Within LAK with a full core hole on r2SCAN geometries, an O atom (of a hydroxyl; neighbours Ga at 2.02 Å (which has 5 O), In at 2.06 Å (5 O); H at 0.981 Å; 0.98 Å from the defect) at interstitial H (charge +1; as a hydroxyl; nearest metals Ga at 2.5 Å, Ga at 2.6 Å, Zn at 2.6 Å, In at 2.7 Å and Ga at 2.9 Å) in low-density amorphous structure of InGaZnO4 at 5.24 grams per cubic centimetre (broadened by 1 eV, energy scale aligned to the experimental peak of ZnO) (remark: such values missed their lab check; a learned potential made the glass) is found to have an O K-edge onset energy (σ = 0.25 Mb) of 532.70 eV, an intensity-weighted mean energy of the O K-edge absorption (528–548 eV) of 539.74 eV and a position of the only O K-edge absorption peak of 540.1 eV.